At the DFT (LDA) level, Pd₈AuSn₂ (100) (#12) (slab thickness = 13.3 Å) (remark: doubtful: it includes the strain energy of another functional's geometry) shows a surface energy of 1.7 J/m².

According to vdW-DF2, Ag₂In (001) (#141) (slab thickness = 12.6 Å) (remark: doubtful: it includes the strain energy of another functional's geometry) has a surface energy of 0.2 J/m².